formula  system  functional  remark  result
low-density amorphous InGaZnO$_4$ (5.53 g/cm³)  O atom (bonded to 2 In, 1 Ga and 1 Zn; 3.53 Å from the defect) at interstitial H (charge -1; as H on metal; nearest metals Zn at 1.6 Å, Zn at 1.7 Å, In at 3.2 Å, In at 3.4 Å and Zn at 3.4 Å)  LAK on r²SCAN geometries  such values missed their lab check; a learned potential made the glass; usually not the lowest form at this charge  quadrupole coupling C_Q of ¹⁷O 4.90 MHz
amorphous InGaZnO_x (In/Ga/Zn molar ratio 3/1/2)  O atom (bonded to 3 In and 1 Zn; 3.98 Å from the defect) at an O vacancy holding two H (charge +2; as one H on metal and a hydroxyl; the missing O was bonded to 2 In, 1 Ga and 1 Zn; nearest metals In at 2.0 Å, In at 2.2 Å, Ga at 2.2 Å, Zn at 2.9 Å and Ga at 3.4 Å)  r2SCAN  such values missed their lab check; a learned potential made the glass  quadrupole coupling C_Q of ¹⁷O 1.43 MHz; field-gradient asymmetry η 0.32
amorphous InGaZnO_x (In/Ga/Zn molar ratio 5/1/6)  O atom (bonded to 1 Ga and 3 Zn at 1.83 to 2.14 Å), sample 1, generated by quenching, no defect introduced  HSE06 on r²SCAN geometries  such values missed their lab check; a learned potential made the glass  quadrupole coupling C_Q of ¹⁷O -2.79 MHz
amorphous In-Ga-Zn oxide (In:Ga:Zn = 5:1:3)  O atom (bonded to 1 In, 1 Ga and 1 Zn at 1.82 to 2.03 Å), defect-free, quenched sample 2  r2SCAN  such values missed their lab check; a learned potential made the glass  quadrupole coupling C_Q of ¹⁷O 5.44 MHz; field-gradient asymmetry η 0.14
amorphous InGaZnO_x (In/Ga/Zn molar ratio 10/1/1)  O atom (bonded to 4 In; to 3 In without the defect; 2.85 Å from the defect) at an O vacancy holding two H (charge 0; as two H on metals; the missing O was bonded to 3 In and 1 Zn; nearest metals In at 2.1 Å, In at 2.2 Å, Zn at 2.3 Å, In at 3.1 Å and In at 3.2 Å)  HSE06 on r²SCAN geometries  such values missed their lab check; a learned potential made the glass; the sign means little, as η is near 1  quadrupole coupling C_Q of ¹⁷O 2.21 MHz
amorphous indium zinc oxide with an atomic In:Zn ratio of 5:1  O atom (bonded to 4 In; 2.79 Å from the defect) at interstitial H (charge +1; as a hydroxyl; nearest metals In at 2.6 Å, In at 2.7 Å, In at 2.7 Å, In at 2.8 Å and In at 3.0 Å)  r2SCAN  such values missed their lab check; a learned potential made the glass  quadrupole coupling C_Q of ¹⁷O -1.27 MHz; field-gradient asymmetry η 0.83
amorphous InGaZnO_x (In/Ga/Zn molar ratio 2/3/1)  O atom (bonded to 1 Ga and 2 Zn; to 2 Ga and 1 Zn without the defect; 2.83 Å from the defect) at interstitial H (charge -1; as H on metal; nearest metals Ga at 1.5 Å, Ga at 1.9 Å, Ga at 3.1 Å, Ga at 3.6 Å and In at 3.8 Å)  r2SCAN  such values missed their lab check; a learned potential made the glass; usually not the lowest form at this charge; includes a lasting rearrangement of the glass; the sign means little, as η is near 1  quadrupole coupling C_Q of ¹⁷O -4.21 MHz; field-gradient asymmetry η 0.97
amorphous indium zinc oxide with an atomic In:Zn ratio of 1:3  O atom (bonded to 2 In and 1 Zn; to 2 In and 2 Zn without the defect; 2.58 Å from the defect) at an O vacancy holding two H (charge 0; as two H on metals; the missing O was bonded to 2 In and 2 Zn; nearest metals Zn at 1.9 Å, Zn at 2.3 Å, In at 2.4 Å, In at 2.6 Å and Zn at 2.7 Å)  HSE06 on r²SCAN geometries  such values missed their lab check; a learned potential made the glass; includes a lasting rearrangement of the glass  quadrupole coupling C_Q of ¹⁷O 5.08 MHz
amorphous indium gallium oxide with an atomic In:Ga ratio of 3:1  O atom (bonded to 1 In and 2 Ga; 2.74 Å from the defect) at interstitial H (charge -1; as a hydroxyl; nearest metals In at 2.6 Å, Ga at 2.8 Å, Ga at 2.8 Å, In at 2.9 Å and Ga at 3.0 Å)  HSE06 on r²SCAN geometries  such values missed their lab check; a learned potential made the glass; it may ionize in a larger cell; metals trap two of the electrons, and in HSE06 such forms are almost never as stable as charge +1  quadrupole coupling C_Q of ¹⁷O -3.97 MHz
amorphous InGaZnO_x (In/Ga/Zn molar ratio 1/3/2)  O atom (bonded to 2 Ga and 1 Zn at 1.83 to 1.95 Å), sample 3, generated by quenching, no defect introduced  HSE06 on r²SCAN geometries  such values missed their lab check; a learned potential made the glass  quadrupole coupling C_Q of ¹⁷O 5.36 MHz
amorphous Ga$_2$O$_3$ (a-Ga$_2$O$_3$)  O atom (bonded to 3 Ga at 1.81 to 1.89 Å), sample 1, generated by quenching, no defect introduced  r²SCAN with semicore states  such values missed their lab check; a learned potential made the glass  quadrupole coupling C_Q of ¹⁷O 4.89 MHz
amorphous gallium zinc oxide with an atomic Ga:Zn ratio of 2:1  O atom (bonded to 2 Ga and 2 Zn; 2.98 Å from the defect) at interstitial H (charge -1; as H on metal; nearest metals Ga at 1.6 Å, Ga at 2.1 Å, Ga at 2.9 Å, Zn at 3.1 Å and Zn at 3.2 Å)  HSE06 on r²SCAN geometries  such values missed their lab check; a learned potential made the glass; usually not the lowest form at this charge; includes a lasting rearrangement of the glass; the sign means little, as η is near 1  quadrupole coupling C_Q of ¹⁷O 4.32 MHz